An O atom (bonded to 2 In and 2 Zn; 3.08 Å from the defect) at an O vacancy holding one H (charge -1; as H on metal; the missing O was bonded to 2 Ga and 2 Zn; nearest metals Zn at 1.3 Å, Zn at 1.6 Å, Ga at 2.3 Å, In at 2.8 Å and Ga at 3.2 Å) in amorphous InGaZnO4 cooled from the melt at 3 K/ps was studied in HSE06 on r2SCAN geometries (remark: such values missed their lab check; a learned potential made the glass; it may ionize in a larger cell; metals trap two of the electrons, and in HSE06 such forms are almost never as stable as charge +1; the sign means little, as η is near 1), where its quadrupole coupling C_Q of ¹⁷O equals -2.75 MHz.